Simulation summary

Ba1 S8 Ti4 (space group R-3m) by r²SCAN -> resistivity times mean free path along worst axis 816 ×10⁻¹⁶ Ω m², spin polarisation of current 12 %
Sr2MnCrO6 (space group P4/mmm) by r2SCAN+U -> resistivity times mean free path along worst axis 62.3 ×10⁻¹⁶ Ω m², spin polarisation of current -100 %